Computed values

CsTaF6 (Fm-3m, cubic) | HSE06 | calculated energy band gap 8.8 eV
Pt4B3 (R3m, rhombohedral) | r2SCAN | calculated energy band gap 0.0 eV
V2Zn4O (P-3m1, trigonal) | HSE06 | calculated energy band gap 0.0 eV
Mg7Ag (Im-3m, cubic) | PBE | calculated energy band gap 0.0 eV